Computed values

Zn2Hg2Se2TeS [R3m, rhombohedral]
functional: LDA
remark: doubtful: the k-mesh, or the interpolation on it, may be too coarse
shear modulus (VRH average): 11.19 GPa
Young's modulus (Voigt–Reuss–Hill average): 31.82 GPa
single-crystal elastic constant C11: 83.03 GPa
single-crystal elastic constant C12: 64.95 GPa
Poisson's ratio (Voigt–Reuss–Hill average): 0.421
longitudinal sound velocity vl (polycrystalline): 3.420 km/s

CoSO4 [Cmcm], Cl substituting for O (1-fold site), 1 in 24
functional: PBE
total spin magnetic moment of the cell: 17 μB
largest on-site spin moment: 2.461 μB

As2Se3 [C2/m], sheet, 1 layer
functional: HSE06
calculated bandgap energy: 1.26 eV
observed: bulk As2Se3 (amorphous): optical gap 1.76 eV (300 K, liquid quenched)

SnGeSiN4 [Imma, orthorhombic], Ga at the Ge position (Ga_Ge), 1 in 4
functional: LDA
remark: doubtful: it includes the strain energy of another functional's geometry
substitutional energy: 1.25 eV

CuPt-ordered GaAlAs2 [R3m], (11-20) surface, 10.2 Å film
functional: r2SCAN
EA: 4.29 eV

Ti2Te2P [R-3m, rhombohedral]
functional: PBE+D3(BJ)
E_f: -0.95 eV atom⁻¹

Ag [Fm-3m], (001) surface, 8.1 Å film
functional: EAM (force field)
surface energy: 0.70 J/m²
observed: Ag (Fm-3m): mean surface energy 1.14 J/m²

ordered In0.5Ga0.5S [P6_3mc, hexagonal], sheet, 1 layer
functional: PBE+D3(BJ)
cleaving energy: 0.30 J/m²

BAl2InSb2As2 [Amm2, orthorhombic]
functional: MS2
remark: doubtful: it includes the strain energy of another functional's geometry
E_f: -0.01 eV atom⁻¹

TiZrCS(11-20) slab [R3m, rhombohedral], 10.0 Å film
functional: PET-MAD-S 1.6 (machine-learned potential)
surface energy: 2.24 J/m²

zinc(II) oxide [F-43m, cubic]
functional: r2SCAN
calculated bandgap energy: 1.13 eV
observed: band gap 3.27 eV (zinc blende)

Pb4S3Se [R-3m], (11-20) surface, 10.5 Å film
functional: PBE
remark: doubtful: it includes the strain energy of another functional's geometry
surface energy: 0.43 J/m²